First-principles data

GGA-PBEsol run on NbW3Ge2Si6 [Cm] finished: formation energy per atom = -0.4 eV atom⁻¹
MACE-MPA-0 (machine-learned potential) run on SrIn₂SbP [P6₃mc] finished: Hill-averaged shear modulus G_H = 19.58 GPa, Young's modulus E in the Hill approximation = 50.33 GPa, elastic modulus C11 = 63.58 GPa, elastic modulus C12 = 22.87 GPa, elastic modulus C13 = 29.67 GPa, elastic modulus C33 = 60.11 GPa
GGA-PBE run on SnSi₄Ge₅ [I-4m2] finished: theoretical E_g^dir = 0.236 eV
GFN1-xTB (tight binding) run on Al₄P₃As [Cm], +3.6% (001) biaxial strain finished: E_strain = 18.55 meV atom⁻¹, average in-plane stress (σ_xx + σ_yy)/2 (tensile > 0) = 3.682 GPa